Calculated properties

* AgCrTiS4 [#24], As-for-S substitution (As_S) (next to 1 Ag, 2 Cr and 1 Ti), on 1 of 16 sublattice sites: DFT (PBEsol) substitution energy E_sub 1.8 eV